A neutral Zn vacancy in stannite CuZn2GaS4 (in the zinc-rich limit) was studied in r²SCAN, where its unrelaxed formation energy equals 3.37 eV.